Computed values

DFT-r2SCAN predicts that Sc₄SeS₂ [R3̄m] has an average vibrational frequency of the scandium atoms of 189 cm^-1, an average vibrational frequency of the selenium atoms of 158 cm^-1 and an average vibrational frequency of the sulfur atoms of 284 cm^-1.

DFT-r2SCAN gives spinel trizirconium tetranitride an average vibrational frequency of the zirconium atoms of 202 cm^-1 and an average vibrational frequency of the nitrogen atoms of 478 cm^-1.

DFT-r2SCAN gives K₂CdSn [Cmcm] an average vibrational frequency of the potassium atoms of 87 cm^-1, an average vibrational frequency of the cadmium atoms of 78 cm^-1 and an average vibrational frequency of the tin atoms of 86 cm^-1.

r2SCAN+rVV10 gives cubic potassium cesium antimonide an average vibrational frequency of the cesium atoms of 44 cm^-1, an average vibrational frequency of the potassium atoms of 102 cm^-1 and an average vibrational frequency of the antimony atoms of 69 cm^-1.